compound	case	theory	remark	shortest bond from adsorbate N to surface Ta [Å]
pentakis(dimethylamino)tantalum(V) adsorbed on clean tantalum(110)	adsorbed as the whole molecule, 0.81 per square nanometre	rev-vdW-DF2	partly dissociated, with a bond stretched by over 18%; at best metastable, as a reacted form is lower in r2SCAN+rVV10	2.22